{"formula": "junction between AlAsSb (31.25% Sb) and In0.25Al0.25Ga0.5As0.6875Sb0.3125 grown on InP(001)", "xc": "HSE06+SOC", "conduction band step from AlAs0.6875Sb0.3125 to In0.25Al0.25Ga0.5As0.6875Sb0.3125 [eV]": -0.302, "valence band step from In0.25Al0.25Ga0.5As0.6875Sb0.3125 to AlAs0.6875Sb0.3125 [eV]": -0.339, "calculated energy gap of AlAs0.6875Sb0.3125 [eV]": 1.523, "calculated energy gap of In0.25Al0.25Ga0.5As0.6875Sb0.3125 [eV]": 0.882}
{"formula": "trigonal hafnium disulfide (0001) on top of 6H silicon carbide (0001)B", "xc": "r2SCAN+rVV10", "ideal work of separation [J/m2]": 0.79, "shortest interatomic distance across the interface [Å]": 2.21, "interface dipole barrier [eV]": 0.19}
{"formula": "amorphous Tm2O3 on Si", "xc": "r2SCAN", "remark": "a learned potential made the glass; this method failed its lab check", "gate dielectric density [g/cm³]": 8.942, "high-frequency dielectric constant of the insulator": 3.737}
{"formula": "bcc molybdenum(110)/cubic zirconia(111) Schottky contact", "xc": "r2SCAN+rVV10 with HSE06 band edges", "remark": "this method failed a lab check: a barrier's change between two metals on one substrate", "E_c − E_F at the interface [eV]": 1.24, "E_F − E_v at the interface [eV]": 3.75}
{"formula": "Fm-3m ScB12(100) on P4/nmm BiOF(001)", "xc": "r2SCAN+rVV10", "remark": "this method failed a lab check: work of separation", "ideal work of separation [J/m2]": 0.89}
{"formula": "tetragonal strontium molybdate (001)/monoclinic arsenic telluride (001) interface", "xc": "r2SCAN+rVV10 with HSE06 band edges", "valence band step from As2Te3 to SrMoO4 [eV]": -3.29, "conduction band step from As2Te3 to SrMoO4 [eV]": 1.23}
{"formula": "cubic YPt3(111) on top of cubic strontium chloride (111)", "xc": "r2SCAN+rVV10", "shortest interatomic distance across the interface [Å]": 2.53, "interface dipole barrier [eV]": 0.59}
{"formula": "hexagonal Ti2AlC(0001) on top of monoclinic copper germanium selenide (010)", "xc": "r2SCAN+rVV10", "remark": "this method failed a lab check: work of separation", "ideal work of separation [J/m2]": 3.45}
{"formula": "Hf(0001) on NaCl(001) (rock salt structure)", "xc": "r2SCAN+rVV10", "remark": "this method failed a lab check: a work of adhesion's change between two substrates", "ideal work of separation [J/m2]": 0.44, "W_ad (capped at 2γ_metal) [J/m2]": 0.44, "wetting angle [°]": 143}
{"formula": "Au2Pb/β-Ga2O3(100) stack", "xc": "r2SCAN", "interfacial energy γ [J/m2]": 0.92}
{"formula": "Lu3Si5/silicon(110) stack, with interfacial Sb", "xc": "r2SCAN with HSE06 band edges", "remark": "this method failed its lab check", "E_c − E_F at the interface [eV]": 0.18, "E_F − E_v at the interface [eV]": 0.94}
{"formula": "junction between KNb0.5Sb0.5O3 and Y0.5Bi0.5ScO3 grown on SrTiO3(001)", "xc": "a dielectric-dependent hybrid+SOC", "valence band step from Y0.5Bi0.5ScO3 to KNb0.5Sb0.5O3 [eV]": -1.460, "calculated energy gap of KNb0.5Sb0.5O3 [eV]": 4.954, "calculated energy gap of Y0.5Bi0.5ScO3 [eV]": 4.160}
{"formula": "P42/mnm IrO2(110) on I222 Ag2BaSnS4(001)", "xc": "r2SCAN+rVV10", "remark": "this method failed a lab check: work of separation", "ideal work of separation [J/m2]": 1.38}
{"formula": "junction between β-Al0.75In0.25GaO3 and β-Ga2O3 grown on β-In0.25Ga1.75O3(−201)", "xc": "a dielectric-dependent hybrid+SOC", "remark": "this method failed a lab check: barrier for holes", "valence band step from β-Ga2O3 to β-Al0.75In0.25GaO3 [eV]": 0.026}
{"formula": "Im-3m V(110) on P3121 GeO2(10-11)", "xc": "r2SCAN+rVV10", "shortest interatomic distance across the interface [Å]": 2.01, "interface dipole barrier [eV]": 0.92}
{"formula": "tetragonal AlInP2(100) [zincblende (110)] on top of cubic ceria(110)", "xc": "r2SCAN+rVV10", "ideal work of separation [J/m2]": 1.93, "shortest interatomic distance across the interface [Å]": 1.78, "interface dipole barrier [eV]": 2.29}
{"formula": "a-SiO2/largely crystalline HfO2 stack with a dipole layer of 75% U/25% Te oxide", "xc": "r2SCAN with HSE06's opening", "remark": "a learned potential made the glass", "calculated band gap of the slab [eV]": 2.669}
{"formula": "amorphous Ti0.7Ca0.3O1.7 on Si3Ge", "xc": "r2SCAN with hybrid band edges", "remark": "a learned potential made the glass; this method failed its lab check", "conduction band discontinuity (barrier for electrons) [eV]": 1.00, "valence band discontinuity (barrier for holes) [eV]": 3.19}
{"formula": "junction between Al0.25Ga0.75As0.75P0.25 and gallium arsenide grown on GaAs(001)", "xc": "HSE06+SOC", "conduction band step from Al0.25Ga0.75As0.75P0.25 to GaAs [eV]": -0.290, "valence band step from GaAs to Al0.25Ga0.75As0.75P0.25 [eV]": -0.213, "calculated energy gap of Al0.25Ga0.75As0.75P0.25 [eV]": 1.807, "calculated energy gap of GaAs [eV]": 1.304}
{"formula": "C2/m MgMoO4(110) on P-4m2 AlGaAs2(100) [zincblende (110)]", "xc": "r2SCAN+rVV10 with HSE06 band edges", "valence band step from AlGaAs2 to MgMoO4 [eV]": -4.26, "conduction band step from AlGaAs2 to MgMoO4 [eV]": -0.90}
{"formula": "junction between β-(Al0.25Ga0.75)2O3 and β-Al0.5In0.25Ga1.25O3 grown on β-Al0.5In0.25Ga1.25O3(−201)", "xc": "a dielectric-dependent hybrid+SOC", "conduction band step from β-(Al0.25Ga0.75)2O3 to β-Al0.5In0.25Ga1.25O3 [eV]": -0.030, "calculated energy gap of β-(Al0.25Ga0.75)2O3 [eV]": 5.304, "calculated energy gap of β-Al0.5In0.25Ga1.25O3 [eV]": 5.127}
{"formula": "orthorhombic magnesium silicon nitride (010)/orthorhombic germanium monosulfide (001) interface", "xc": "r2SCAN+rVV10 with HSE06 band edges", "valence band step from GeS to MgSiN2 [eV]": -2.22, "conduction band step from GeS to MgSiN2 [eV]": 1.68}
{"formula": "tetragonal CoPt(100) on top of tetragonal lead titanate (100)", "xc": "r2SCAN+rVV10", "shortest interatomic distance across the interface [Å]": 1.93, "interface dipole barrier [eV]": 0.69}
{"formula": "junction between SiGe (12.5% Ge) and silicon grown on Si0.75Ge0.25(001)", "xc": "HSE06+SOC", "conduction band step from Si0.875Ge0.125 to Si [eV]": -0.099, "valence band step from Si to Si0.875Ge0.125 [eV]": 0.063, "calculated energy gap of Si0.875Ge0.125 [eV]": 0.997, "calculated energy gap of Si [eV]": 0.961}